PBE run on CaBe2Ge2 (P4/nmm), (100) surface, 6.1 Å film (remark: doubtful: the k-mesh, or the interpolation on it, may be too coarse) finished: density of states N(E) averaged over approximately EF ± 0.2 eV = 0.467 states/eV per atom
PBE run on intermetallic LiMg3Ag4 (Im-3m, No. 229) finished: lattice parameter along the a axis = 6.609 Å
PBEsol run on ordered AlP0.25Sb0.5As0.25 (Pmm2, No. 25) finished: Vickers hardness (empirical model) = 5.178 GPa, polycrystalline longitudinal elastic wave velocity vl = 5.413 km/s, aggregate shear-wave velocity VS = 3.021 km/s, Debye temperature from elastic constants = 341.3 K
PBEsol run on fcc zirconium(001) surface, film thickness 6.7 Å finished: density of states N(E) averaged over approximately EF ± 0.2 eV = 1.804 states/eV per atom
PBEsol run on PbBiFeTiO6 (Imm2, No. 44) finished: magnetic moment = 0.5 μB/atom
PBEsol+D3 run on In2Ga2S2TeSe (P31m), neutral Ga vacancy (site 4 of 4), 24-atom cell (remark: doubtful) finished: net spin magnetic moment per cell = 0.090 μ_B, maximum spin magnetic moment on a single atom = 0.011 μ_B
r2SCAN+D3(BJ) run on HfZr2SnS8 (Cm), sheet, 2 layers finished: nearest-neighbor distance averaged over all atoms = 2.542 Å, thickness excluding van der Waals radii = 8.979 Å, avg. interlayer spacing = 5.925 Å
PBE run on titanium cobalt germanide TiCoGe (P-62m, No. 189) finished: volume per atom = 14 Å3/atom